{"compound": "C54 TiSi₂ (113) twin boundary with Mn substituting for Ti", "system": "solute density 1.4 per nm², axis labels chosen so that a < b < c", "method": "DFT (r2SCAN)", "remark": "not checked against measurements", "segregation energy from the same sort of site in bulk TiSi2 (negative if bound) (most stable site) [eV]": -0.98}